9R-MnBaO3 (space group #166) by HSE06 → E_f -2.30 eV atom⁻¹